| Compound | Symmetry | Functional | Mean atomic volume [A^3/atom] |
|---|---|---|---|
| Al4Si2SeS | I-4, no. 82 | LDA | 22 |